Simulation summary

BCl3 adsorbed on bare Ni(100) (coverage 1.04 per nm², intact) was studied in r2SCAN+rVV10 (remark: at best metastable, as a reacted form is lower in r2SCAN+rVV10), where its deformation energy of the surface equals 0.19 eV, its deformation energy of the adsorbate equals 1.78 eV, its interaction energy of the deformed adsorbate and surface equals -3.94 eV, its nonlocal dispersion term of the adsorption energy equals -0.51 eV, its zero-point energy change on adsorption equals -0.02 eV and its highest harmonic wavenumber of the adsorbate equals 610 cm-1.

Within r2SCAN+rVV10, aniline adsorbed on bare anatase TiO2(001) (adsorbed without dissociation, 0.78/nm²) (remark: the real surface's reconstruction is left out; the surface is metastable, as it has a lower form; a bond of the surface opens) is found to have a deformation energy of the surface of 0.58 eV, a deformation energy of the adsorbate of 0.10 eV, an interaction energy of the deformed adsorbate and surface of -2.63 eV and a nonlocal dispersion term of the adsorption energy of -0.37 eV.

Hf(NEtMe)4 adsorbed on bare GaN(10-10) (coverage 0.55 per nm², intact) was studied in r2SCAN+rVV10 (remark: partly dissociated, with a bond stretched by over 18%), where its deformation energy of the surface equals 0.93 eV, its deformation energy of the adsorbate equals 3.43 eV, its interaction energy of the deformed adsorbate and surface equals -8.93 eV and its nonlocal dispersion term of the adsorption energy equals -1.26 eV.

Within r2SCAN+rVV10, (benzene)(1,3-cyclohexadiene)ruthenium adsorbed on bare Ru(0001) (adsorbed without dissociation, 0.99/nm²) (remark: partly dissociated, with a bond stretched by over 18%) is found to have a deformation energy of the surface of 0.41 eV.

Within r2SCAN+rVV10, Si2Cl6 on wurtzite ZnO(0001) hydroxylated with 5.6 bridging OH per square nanometre (adsorbed without dissociation, 0.92/nm²) (remark: the slab has an unscreened polarization field; at best metastable, as a reacted form is lower in r2SCAN+rVV10; a bond of the surface opens) is found to have a deformation energy of the surface of 1.32 eV, a deformation energy of the adsorbate of 2.30 eV, an interaction energy of the deformed adsorbate and surface of -5.81 eV and a nonlocal dispersion term of the adsorption energy of -0.54 eV.

Within r2SCAN+rVV10, ZnEt2 adsorbed on GaAs(100)-(2×2), ending in As dimers with one H each (adsorbed without dissociation, 0.78/nm²) is found to have a deformation energy of the surface of 0.01 eV, a deformation energy of the adsorbate of 0.05 eV, an interaction energy of the deformed adsorbate and surface of -0.79 eV and a nonlocal dispersion term of the adsorption energy of -0.43 eV.

Within r2SCAN+rVV10, atomic N adsorbed on 4H-SiC(000-1), with one H on each top C atom (coverage 1.02 per nm²) (remark: a bond of the surface opens) is found to have a deformation energy of the surface of 5.77 eV, an interaction energy of the deformed adsorbate and surface of -7.92 eV, a nonlocal dispersion term of the adsorption energy of -0.10 eV, a zero-point energy change on adsorption of 0.13 eV and a highest harmonic wavenumber of the adsorbate of 1277 cm-1.

Within r2SCAN+rVV10, NH2 on Si(111) whose top Si atoms each carry one F (adsorbed without dissociation, 0.87/nm²) (remark: an idealized termination) is found to have a deformation energy of the surface of 1.53 eV, a deformation energy of the adsorbate of 0.02 eV, an interaction energy of the deformed adsorbate and surface of -3.42 eV, a nonlocal dispersion term of the adsorption energy of -0.15 eV, a zero-point energy change on adsorption of 0.21 eV and a highest harmonic wavenumber of the adsorbate of 3470 cm-1.

Within r2SCAN+rVV10, HNMe2 adsorbed on β-Si3N4(0001) with 6.0 Si-H and 6.0 NH per nm² (adsorbed without dissociation, 0.67/nm²) is found to have a deformation energy of the surface of 0.02 eV, a deformation energy of the adsorbate of 0.00 eV, an interaction energy of the deformed adsorbate and surface of -0.52 eV and a nonlocal dispersion term of the adsorption energy of -0.21 eV.

Within r2SCAN+rVV10, SiH(NMe2)3 adsorbed on fluorinated bixbyite Y2O3(111), with 3.1 bridging F per nm² (adsorbed without dissociation, 0.52/nm²) is found to have a deformation energy of the surface of 1.15 eV, a deformation energy of the adsorbate of 3.98 eV, an interaction energy of the deformed adsorbate and surface of -6.54 eV and a nonlocal dispersion term of the adsorption energy of -0.70 eV.

Ru(EtCp)2 adsorbed on hydroxylated hexagonal La2O3(0001), with 10.0 OH per nm² (adsorbed without dissociation, 0.83/nm²) was studied in r2SCAN+rVV10 (remark: one of several forms of this termination; the surface is metastable, as it has a lower form), where its deformation energy of the surface equals 0.07 eV, its deformation energy of the adsorbate equals 0.03 eV, its interaction energy of the deformed adsorbate and surface equals -1.11 eV and its nonlocal dispersion term of the adsorption energy equals -0.66 eV.

Within r2SCAN+rVV10, Cp2Mg/Al(111), bare surface (adsorbed without dissociation, 0.91/nm²) is found to have a deformation energy of the surface of 0.00 eV, a deformation energy of the adsorbate of 0.00 eV, an interaction energy of the deformed adsorbate and surface of -0.56 eV and a nonlocal dispersion term of the adsorption energy of -0.33 eV.